First-principles data

3R-CuLaO2 (11-20) surface, film 5.8 angstroms in thickness by MACE-MPA-0 (machine-learned potential) => surface energy 0.8 J/m2
ZrSi2N4 (space group P21/m, #11) by HSE06@PBE => computed band gap 3.3 eV
SnMnCl6 (space group R3, #146) by rev-vdW-DF2 => volume 25 Å³/atom
Pb2Si4C5Ge (space group Cm, #8) by PET-OMAD-S (machine-learned potential) (remark: doubtful: the cells may differ in a second way, such as a distortion that only some of them made, so their differences needn't come from the stated change) => energy of formation 0.5 eV/atom